[r2SCAN] KCsO in P4/nmm: average volume per atom = 28 Å³/atom
[r2SCAN-L] Mg2ZrO4 in Pbam: average volume per atom = 11 Å³/atom
[r2SCAN+SOC] AgSbSn in I4mm: average volume per atom = 24 Å³/atom
[vdW-DF] CaMg2S3 in Immm: average volume per atom = 21 Å³/atom